{"compound": "CuMnF4", "space_group": "P21/c", "method": "HSE06", "theoretical E_g [eV]": 3.1}